Formula & Case & Theory & Remark & Result \\
\hline
Si vacancy near the interface of SiO2 on 4H-SiC(11-20) & 6.8 Å into the 4H-SiC from interface 2, at a site bonded to 4 C & HSE06 & one site in one model; a metastable level; the defect moves or rebonds away from this site; this method missed its lab check & transition level above valence band of 4H-SiC (+1/-1) 2.06 eV \\
amorphous InGaZnO$_4$ containing an F_i defect & at a site where it rests at charge -1 as a fluoride ion, with F bonded to Zn at 1.96 Å, Ga at 2.00 Å, Fermi level at the conduction band minimum, against ½F2 & r2SCAN & a learned potential made the glass; not checked against measurements; one site in one model & formation energy (charge -1) -3.31 eV \\
methyl-terminated OSG (SiCOH) with Me/Si = 1.0 (Si$_{22}$C$_{22}$O$_{33}$H$_{66}$ cell) & reaction Si-O + HBr → Si-Br + H-O of one molecule with one Si-O bond, at one 1.65 Å bond picked for a low product, with the attacked Si bonded to 3 O and 1 C, and the leaving O to 2 Si at an angle of 128° to the bond, in the product & r²SCAN+rVV10 & the glass is a bond-switching model & Bader charge of the attacked Si 3.02 e; Bader charge of the leaving O -1.46 e; Bader charge of the molecule's Br -0.71 e; Bader charge of the transferred H 0.63 e \\
addition channel of the gas-phase WOCl$_4$ + BCl$_3$ reaction leading to W(BCl$_2$O)Cl$_5$ & - & ωB97X-D3(BJ) & - & B-Cl distance (broken bond, in the product) 5.40 Å; B-Cl Mayer bond order (broken bond, in the product) 0.00; W-Cl distance (new bond in the product) 2.27 Å; W-Cl Mayer bond order (new bond in the product) 1.23; B-O distance (new bond in the product) 1.36 Å; B-O Mayer bond order (new bond in the product) 1.16 \\